Calculated properties

[one-shot HSE06 on r2SCAN+rVV10 orbitals and geometries] free-standing ZrO₂ slab (parent phase: non-polar orthorhombic Pbcn, orientation: (110), cation layers: 4), indexed with a = 5.0 Å, b = 5.6 Å, c = 5.2 Å, coverage of 2 H₂O per 39 Å² on each surface (remark: this method missed its lab check; the Pbcn crystal isn't quite a minimum; it may have no barrier to the lower form; sensitive to the arrangement of H; only metastable; the k-mesh can miss a band edge): bulk-referenced ionization potential (average of the two surfaces) = 7.69 eV
[one-shot HSE06 on r2SCAN+rVV10 orbitals and geometries] free-standing rutile (P42/mnm) TiO₂(110) slab with 4 cation layers, 2×1 slab model with a 38 Å² cross section, 2 H₂O added to each of its two faces (remark: this method missed its lab check; sensitive to the arrangement of H; the k-mesh can miss a band edge): bulk-referenced ionization potential (average of the two surfaces) = 6.86 eV
[one-shot HSE06 on r2SCAN+rVV10 orbitals and geometries] slab model of the monoclinic Hf₀.₅Zr₀.₅O₂ (100) surface (P21/c, free-standing, 6 cation layers), alternating planes of hafnium and zirconium, uptake of 2 HF per 27 Å² cell on each face (remark: this method missed its lab check; sensitive to the arrangement of H; the k-mesh can miss a band edge): bulk-referenced ionization potential (average of the two surfaces) = 8.67 eV
[r2SCAN+rVV10] slab model of the monoclinic HfO₂ (100) surface (P21/c, free-standing, 6 cation layers), with 1 adsorbed HCl per face in a 27 Å² surface unit cell (remark: not checked against measurements; sensitive to the arrangement of H; the k-mesh can miss a band edge): ionisation potential averaged over the two faces = 8.32 eV, electron affinity averaged over both surfaces = 4.07 eV, computed band-gap energy (counting any surface states) = 4.25 eV